formula	space group	case	theory	remark	result
In4Al4P4Sb3As	R3m	-0.5% biaxial strain in the (0001) plane	PBE	-	lowest optical phonon frequency at Γ (imaginary shown as negative) 45.82 cm^-1
trigonal CsScMo2O8	P-3m1, no. 164	+1% strain along [1-100], no Poisson relaxation	r2SCAN	doubtful	hole eff. mass (directional harmonic avg.) 3.563 mₑ
monoclinic Pt2GeSi	P2_1/m, no. 11	biaxially strained by +1% in the (010) plane	RPBE	-	theoretical band gap 0.00 eV
orthorhombic perovskite SrNbO3	-	-	PBE	-	distance from Sr to its farthest first-shell neighbor 3.113 Å